Simulation summary

Q: What does r2SCAN+rVV10 give for SiMe3(NEt2) adsorbed on Co(0001), with a full layer of H in fcc hollows (1.19 intact molecules per nm²)?
A: The deformation energy of the surface is 0.01 eV, the deformation energy of the adsorbate is 0.01 eV, the interaction energy of the deformed adsorbate and surface is -0.66 eV and the nonlocal dispersion term of the adsorption energy is -0.56 eV.

Task: estimate the r2SCAN+rVV10 result for Hf(NMe2)4 adsorbed on bare TiN(111), ending in Ti (0.68 intact molecules per nm²) (remark: the slab's magnetism is unchecked; the slab's magnetism is probably much exaggerated; at best metastable, as a reacted form is lower in r2SCAN+rVV10).
Answer: deformation energy of the surface 0.13 eV, deformation energy of the adsorbate 1.57 eV, interaction energy of the deformed adsorbate and surface -5.05 eV and nonlocal dispersion term of the adsorption energy -1.18 eV

Task: estimate the r2SCAN+rVV10 result for H2O on clean β-Ga2O3(010) (0.73 intact molecules per nm²) (remark: the surface is metastable, as it has a lower form).
Answer: deformation energy of the surface 0.39 eV, deformation energy of the adsorbate 0.41 eV, interaction energy of the deformed adsorbate and surface -2.55 eV, nonlocal dispersion term of the adsorption energy -0.13 eV, zero-point energy change on adsorption 0.06 eV and highest harmonic wavenumber of the adsorbate 3811 cm-1

Task: estimate the r2SCAN+rVV10 result for InMe3 adsorbed on amorphous Al2O3 with 7.2 F per nm² (coverage 0.90 per nm², intact) (remark: one small patch, and a learned potential made the glass; the surface is metastable, as it has a lower form; at best metastable, as a reacted form is lower in r2SCAN+rVV10; a bond of the surface opens).
Answer: deformation energy of the surface 1.66 eV, deformation energy of the adsorbate 1.39 eV, interaction energy of the deformed adsorbate and surface -4.06 eV and nonlocal dispersion term of the adsorption energy -0.31 eV

Task: estimate the r2SCAN+rVV10 result for SiH4 on the (0001) surface of low quartz, α-SiO2, with 9.7 F per nm² (0.70 intact molecules per nm²).
Answer: deformation energy of the surface 0.00 eV, deformation energy of the adsorbate 0.00 eV, interaction energy of the deformed adsorbate and surface -0.17 eV, nonlocal dispersion term of the adsorption energy -0.11 eV, zero-point energy change on adsorption 0.04 eV and highest harmonic wavenumber of the adsorbate 2248 cm-1

Task: estimate the r2SCAN+rVV10 result for Zr(NMe2)4 adsorbed on amorphous Si3N4 with 4.3 NH2 and 4.3 NH per nm² (0.86 intact molecules per nm²) (remark: partly dissociated, with a bond stretched by over 18%; one small patch, and a learned potential made the glass; the surface is metastable, as it has a lower form; a bond of the surface opens).
Answer: deformation energy of the surface 2.75 eV, deformation energy of the adsorbate 1.45 eV, interaction energy of the deformed adsorbate and surface -5.94 eV and nonlocal dispersion term of the adsorption energy -0.82 eV

Q: What does r2SCAN+rVV10 give for aniline adsorbed on Si(100)-(2×1), with one NH2 and one H on each dimer, and every NH2 on the same side of the row (0.85 intact molecules per nm²)?
A: The deformation energy of the surface is 0.09 eV, the deformation energy of the adsorbate is 0.01 eV, the interaction energy of the deformed adsorbate and surface is -0.75 eV and the nonlocal dispersion term of the adsorption energy is -0.28 eV.

Q: What does r2SCAN+rVV10 give for CoCp(CO)2 adsorbed on Ru(0001), with a full layer of H in fcc hollows (0.99 intact molecules per nm²)?
A: The deformation energy of the surface is 0.00 eV, the deformation energy of the adsorbate is 0.01 eV, the interaction energy of the deformed adsorbate and surface is -0.65 eV and the nonlocal dispersion term of the adsorption energy is -0.50 eV.

Task: estimate the r2SCAN+rVV10 result for atomic sulfur on the bare Ir(111) surface (coverage of 0.98 nm⁻²).
Answer: deformation energy of the surface 0.18 eV, interaction energy of the deformed adsorbate and surface -5.83 eV, nonlocal dispersion term of the adsorption energy -0.22 eV, zero-point energy change on adsorption 0.06 eV and highest harmonic wavenumber of the adsorbate 391 cm-1

Q: What does r2SCAN+rVV10 give for hexafluorobutadiene adsorbed on bare CoSi2(111), ending in a Si-Co-Si trilayer (0.91 intact molecules per nm²) (remark: at best metastable, as a reacted form is lower in r2SCAN+rVV10)?
A: The deformation energy of the surface is 0.26 eV, the deformation energy of the adsorbate is 2.98 eV, the interaction energy of the deformed adsorbate and surface is -4.97 eV and the nonlocal dispersion term of the adsorption energy is -0.52 eV.

Task: estimate the r2SCAN+rVV10 result for SiH2I2/c-TaN(100), clean surface, distorted (0.65 intact molecules per nm²) (remark: the thin slab distorts; the surface is metastable, as it has a lower form; at best metastable, as a reacted form is lower in r2SCAN+rVV10).
Answer: deformation energy of the surface 0.64 eV, deformation energy of the adsorbate 2.57 eV, interaction energy of the deformed adsorbate and surface -5.92 eV, nonlocal dispersion term of the adsorption energy -0.58 eV, zero-point energy change on adsorption 0.02 eV and highest harmonic wavenumber of the adsorbate 2264 cm-1

Q: What does r2SCAN+rVV10 give for CoCp2 adsorbed on bare RuAl(110) (coverage 1.00 per nm², intact) (remark: partly dissociated, with a bond stretched by over 18%; at best metastable, as a reacted form is lower in r2SCAN+rVV10)?
A: The deformation energy of the surface is 0.68 eV, the deformation energy of the adsorbate is 5.89 eV, the interaction energy of the deformed adsorbate and surface is -8.71 eV and the nonlocal dispersion term of the adsorption energy is -0.95 eV.

Q: What does r2SCAN+rVV10 give for C2H6 on an a-HfO2 surface with an OH density of 6.7 nm⁻² (0.84 intact molecules per nm²) (remark: one small patch, and a learned potential made the glass)?
A: The deformation energy of the surface is 0.00 eV, the deformation energy of the adsorbate is 0.00 eV, the interaction energy of the deformed adsorbate and surface is -0.46 eV and the nonlocal dispersion term of the adsorption energy is -0.27 eV.

Task: estimate the r2SCAN+rVV10 result for iPrOH adsorbed on bare W(110) (0.88 intact molecules per nm²).
Answer: deformation energy of the surface 0.11 eV, deformation energy of the adsorbate 0.07 eV, interaction energy of the deformed adsorbate and surface -1.40 eV and nonlocal dispersion term of the adsorption energy -0.35 eV

Q: What does r2SCAN+rVV10 give for H2O2 adsorbate on an unpassivated Si0.5Ge0.5(100) substrate, p(2×2) buckled-dimer reconstruction (0.82 intact molecules per nm²) (remark: one random arrangement of the alloy; at best metastable, as a reacted form is lower in r2SCAN+rVV10)?
A: The deformation energy of the surface is 0.15 eV, the deformation energy of the adsorbate is 0.07 eV, the interaction energy of the deformed adsorbate and surface is -1.21 eV, the nonlocal dispersion term of the adsorption energy is -0.14 eV, the zero-point energy change on adsorption is 0.04 eV and the highest harmonic wavenumber of the adsorbate is 3270 cm-1.

Task: estimate the r2SCAN+rVV10 result for MeOH adsorbed on diamond(100)-(2×1), with one H on each dimer atom (0.99 intact molecules per nm²).
Answer: deformation energy of the surface 0.00 eV, deformation energy of the adsorbate 0.00 eV, interaction energy of the deformed adsorbate and surface -0.22 eV, nonlocal dispersion term of the adsorption energy -0.14 eV, zero-point energy change on adsorption 0.02 eV and highest harmonic wavenumber of the adsorbate 3780 cm-1